According to PBE0, Ge6TeSe3S2 (P1) (remark: doubtful: it includes the strain energy of another functional's geometry) has an energy of mixing ΔE<sub>mix</sub> (reference states: Ge<sub>6</sub>TeSe<sub>5</sub> and Ge<sub>6</sub>TeS<sub>5</sub>, both in space group Cm) of -0.183 meV atom⁻¹.